| crystal | space group | functional | remark | result |
|---|---|---|---|---|
| SnPtS2Se2 | C2/m | rev-vdW-DF2 | doubtful: it includes the strain energy of another functional's geometry | energy of formation -0.37 eV per atom |
| triclinic Y₂Sc₄AlGaN₈ | P1 | PET-MAD-S 1.6 (machine-learned potential) | - | shear modulus (Hill average) 119.6 GPa; Young's modulus (Hill average) 291.5 GPa; highest zone-centre vibration of the computed cell 657.7 cm⁻¹; energy of mixing from YSc2AlN4 and YSc2GaN4 in the Cm structure 0.245 meV/atom; Poisson's ratio (Hill average) 0.218; longitudinal speed of sound in a polycrystal 8.135 km/s |